{"compound": "Hf1 Ni3 P4 Pd1 Ti2", "space_group": "Pm", "system": "using the HfTi₂PdNi₃As₄ cell parameters", "method": "HSE03", "average DOS within approximately ±0.4 eV of the Fermi level [states/eV per atom]": 0.237}
{"compound": "In3 Pb1 Ru2", "space_group": "Pmmm", "method": "DFT (r2SCAN)", "average DOS within approximately ±0.4 eV of the Fermi level [states/eV per atom]": 0.544, "energy per atom referenced to the Fmmm atomic arrangement [meV per atom]": 2.074}
{"compound": "Se8 Sn2 Ta1 V1", "space_group": "P-1", "method": "rVV10", "average DOS within approximately ±0.4 eV of the Fermi level [states/eV per atom]": 0.517, "near-EF spin polarization [%]": 28.85, "maximum site-projected spin moment [μB]": 1.260}
{"compound": "MnRu2Li", "space_group": "R-3m", "method": "DFT (PBEsol)", "average DOS within approximately ±0.4 eV of the Fermi level [states/eV per atom]": 1.034, "maximum site-projected spin moment [μB]": 1.447}
{"compound": "Co2 Pt5 Zr1", "space_group": "I4/mmm", "system": "nonmagnetic calculation", "method": "HSE12s", "average DOS within approximately ±0.4 eV of the Fermi level [states/eV per atom]": 0.372}
{"compound": "Mn4 N1 O1", "space_group": "I4₁md", "method": "optB86b-vdW", "remark": "not the ground state", "average DOS within approximately ±0.4 eV of the Fermi level [states/eV per atom]": 0.981, "near-EF spin polarization [%]": 3.79, "maximum site-projected spin moment [μB]": 2.449}
{"compound": "Au9 Ni1 Ta2", "space_group": "P4/mmm", "method": "DFT (PBEsol)", "average DOS within approximately ±0.4 eV of the Fermi level [states/eV per atom]": 1.102, "C11 [GPa]": 179.7, "C12 [GPa]": 194.1, "C13 [GPa]": 187.2, "C33 [GPa]": 188.8, "C44 [GPa]": 18.78}
{"compound": "Fe11 Si5", "space_group": "Pm-3m", "method": "DFT (PBEsol)", "average DOS within approximately ±0.4 eV of the Fermi level [states/eV per atom]": 0.775, "near-EF spin polarization [%]": 39.89, "polycrystalline shear modulus in the Voigt-Reuss-Hill approximation [GPa]": 126.6, "modulus of elasticity (Hill average) [GPa]": 326.7, "C11 [GPa]": 371.3, "C12 [GPa]": 204.1}
{"compound": "Al1 As4 In5 P2", "space_group": "P4mm", "method": "DFT (r2SCAN)", "average DOS within approximately ±0.4 eV of the Fermi level [states/eV per atom]": 0.414}
{"compound": "In3 Na1", "space_group": "Pm-3m", "method": "DFT (PBEsol)", "average DOS within approximately ±0.4 eV of the Fermi level [states/eV per atom]": 0.432, "polycrystalline shear modulus in the Voigt-Reuss-Hill approximation [GPa]": 15.30, "modulus of elasticity (Hill average) [GPa]": 40.05, "C11 [GPa]": 48.91, "C12 [GPa]": 27.97, "C44 [GPa]": 19.72}
{"compound": "Mo3 S2 Te6 Ti1", "space_group": "P3m1", "method": "rSCAN", "average DOS within approximately ±0.4 eV of the Fermi level [states/eV per atom]": 0.268}
{"compound": "B1 Ga1 Zr4", "space_group": "P4/mcc", "system": "using the Ta₄GaB cell parameters", "method": "BLYP", "remark": "doubtful: the average over energy may be far from the value at the Fermi level itself, and can even change the other way", "average DOS within approximately ±0.4 eV of the Fermi level [states/eV per atom]": 0.833}
{"compound": "Al2 Co1 Cu2 Nb1", "space_group": "Pmma", "system": "using the NbRu₂CoAl₂ cell parameters", "method": "r2SCAN+rVV10", "average DOS within approximately ±0.4 eV of the Fermi level [states/eV per atom]": 0.493, "near-EF spin polarization [%]": -2.37, "maximum site-projected spin moment [μB]": 0.988}
{"compound": "Ca1 Fe7 O12", "space_group": "Im-3", "system": "using the CaZn₇O₁₂ cell parameters", "method": "DFT (r2SCAN)", "average DOS within approximately ±0.4 eV of the Fermi level [states/eV per atom]": 0.343, "near-EF spin polarization [%]": -28.28, "maximum site-projected spin moment [μB]": 3.963}
{"compound": "Mo3 Nb1 Se2 Te6", "space_group": "P3m1", "method": "rev-vdW-DF2", "average DOS within approximately ±0.4 eV of the Fermi level [states/eV per atom]": 0.356}
{"compound": "Fe3Ir2PdNi6", "space_group": "Pmm2", "system": "+1.2% biaxial strain in the (001) plane", "method": "DFT (PBEsol)", "average DOS within approximately ±0.4 eV of the Fermi level [states/eV per atom]": 1.043, "near-EF spin polarization [%]": -28.21, "maximum site-projected spin moment [μB]": 2.978, "strain-induced change in total energy [meV per atom]": 3.035, "average of the two in-plane principal stresses (tension taken as positive) [GPa]": 3.398}
{"compound": "Fe5 Ru4 Si3", "space_group": "Imm2", "system": "using the Fe₅Co₄Si₃ cell parameters", "method": "hybrid DFT (HSE06)", "average DOS within approximately ±0.4 eV of the Fermi level [states/eV per atom]": 0.192, "near-EF spin polarization [%]": 3.26, "maximum site-projected spin moment [μB]": 3.296}
{"compound": "MnNi2As", "space_group": "P4/mmm", "system": "-2.4% biaxial strain in the (001) plane", "method": "vdW-DF", "average DOS within approximately ±0.4 eV of the Fermi level [states/eV per atom]": 0.566, "maximum site-projected spin moment [μB]": 2.852}
{"compound": "Ta4Te7S", "space_group": "Pm", "system": "+4.5% biaxial strain in the (001) plane", "method": "optB88-vdW", "average DOS within approximately ±0.4 eV of the Fermi level [states/eV per atom]": 0.585}
{"compound": "Fe11 Ir4 Mn1", "space_group": "Pm-3m", "system": "+0.8% (001) biaxial strain", "method": "DFT (PBEsol)", "average DOS within approximately ±0.4 eV of the Fermi level [states/eV per atom]": 0.993, "near-EF spin polarization [%]": 8.69, "maximum site-projected spin moment [μB]": 2.589, "strain-induced change in total energy [meV per atom]": 1.224, "average of the two in-plane principal stresses (tension taken as positive) [GPa]": 2.159}
{"compound": "Fe8 Mn1 Pd1 Pt2", "space_group": "Amm2", "method": "DFT (PBEsol)", "remark": "not the ground state; doubtful: the cells may differ in a second way, such as a distortion that only some of them made, so their differences needn't come from the stated change", "average DOS within approximately ±0.4 eV of the Fermi level [states/eV per atom]": 1.239}
{"compound": "niobium diselenide", "space_group": "Pa-3", "method": "rVV10", "average DOS within approximately ±0.4 eV of the Fermi level [states/eV per atom]": 1.214, "polycrystalline shear modulus in the Voigt-Reuss-Hill approximation [GPa]": 29.35, "modulus of elasticity (Hill average) [GPa]": 79.84, "energy difference ΔE with respect to the octahedral 1T phase [meV per atom]": 372.4, "Poisson's ratio (Voigt–Reuss–Hill average)": 0.360, "longitudinal wave speed cL in a polycrystal [km/s]": 4.675}
{"compound": "Co1 Ni2 Ru1", "space_group": "Pmm2", "system": "atomic ordering with P4mm symmetry", "method": "DFT (r2SCAN)", "average DOS within approximately ±0.4 eV of the Fermi level [states/eV per atom]": 1.165, "near-EF spin polarization [%]": -33.51, "maximum site-projected spin moment [μB]": 1.796}
{"compound": "ordered TiSe₀.₅S₀.₅", "space_group": "P-3m1", "method": "DFT (r2SCAN)", "average DOS within approximately ±0.4 eV of the Fermi level [states/eV per atom]": 0.662}
{"compound": "Ge4 Li4 Y3", "space_group": "Immm", "system": "using the Y₃Cu₄Ge₄ cell parameters", "method": "DFT (PBEsol)", "average DOS within approximately ±0.4 eV of the Fermi level [states/eV per atom]": 0.235, "polycrystalline shear modulus in the Voigt-Reuss-Hill approximation [GPa]": 62.04, "modulus of elasticity (Hill average) [GPa]": 149.8, "Poisson's ratio (Voigt–Reuss–Hill average)": 0.207, "longitudinal wave speed cL in a polycrystal [km/s]": 5.690, "aggregate shear-wave velocity VS [km/s]": 3.459}
{"compound": "C3 Ge3 Pb1 Si5", "space_group": "P3m1", "method": "DFT-LDA", "average DOS within approximately ±0.4 eV of the Fermi level [states/eV per atom]": 0.216}
{"compound": "sigma-phase Ta₂Al", "method": "DFT (PBEsol)", "average DOS within approximately ±0.4 eV of the Fermi level [states/eV per atom]": 0.628}
{"compound": "Cd10 S1 Se1 Te8", "space_group": "C2/m", "method": "DFT (r2SCAN)", "average DOS within approximately ±0.4 eV of the Fermi level [states/eV per atom]": 0.296}
{"compound": "Nb1 O8 Ti2 V1", "space_group": "C222", "method": "DFT (PBEsol)", "average DOS within approximately ±0.4 eV of the Fermi level [states/eV per atom]": 0.385, "near-EF spin polarization [%]": 75.89, "maximum site-projected spin moment [μB]": 1.495}
{"compound": "S1 Se5 Si5", "space_group": "Cm", "system": "using the Ge₅Se₅S cell parameters", "method": "SOGGA", "average DOS within approximately ±0.4 eV of the Fermi level [states/eV per atom]": 0.346}
{"compound": "S2 Se1 Sn1 Te1 V1", "space_group": "Cm", "system": "using the NbSnTeS₂Se cell parameters", "method": "DFT (r2SCAN)", "average DOS within approximately ±0.4 eV of the Fermi level [states/eV per atom]": 0.461, "near-EF spin polarization [%]": 42.24, "maximum site-projected spin moment [μB]": 1.409}
{"compound": "Ba1 Ca3 Cu2 Pt6", "space_group": "R3m", "method": "r2SCAN+rVV10", "average DOS within approximately ±0.4 eV of the Fermi level [states/eV per atom]": 0.438}